First-principles data

gaseous MgCpCl; PBE0-D3(BJ); Mg-C distance (centre to ligand) 2.292 Å; Mg-Cl distance (centre to ligand) 2.189 Å; intrinsic atomic orbital charge on the central Mg 1.69 e; Bader charge on the central Mg 1.69 e
gaseous Mg(tBu)2; PBE0-D3(BJ); Mg-C distance (centre to ligand) 2.130 Å; intrinsic atomic orbital charge on the central Mg 1.33 e; Bader charge on the central Mg 1.50 e
gaseous Mg(vinyl)Cl; PBE0-D3(BJ); Mg-C distance (centre to ligand) 2.055 Å; Mg-Cl distance (centre to ligand) 2.188 Å; intrinsic atomic orbital charge on the central Mg 1.49 e; Bader charge on the central Mg 1.63 e
gaseous Mg(CF3)Cl, name: chloro(trifluoromethyl)magnesium; ωB97X-D3(BJ); Mg-C distance 2.129 Å; Mg-Cl distance 2.170 Å; C-Mg-Cl angle 180 degrees
gaseous MgCp(OSiMe3); PBE0-D3(BJ); Mg-C distance (centre to ligand) 2.298 Å; Mg-O distance (centre to ligand) 1.790 Å; intrinsic atomic orbital charge on the central Mg 1.76 e; Bader charge on the central Mg 1.73 e
gaseous MgCp(NiPr2); PBE0-D3(BJ); Mg-C distance (centre to ligand) 2.318 Å; Mg-N distance (centre to ligand) 1.916 Å; intrinsic atomic orbital charge on the central Mg 1.67 e; Bader charge on the central Mg 1.69 e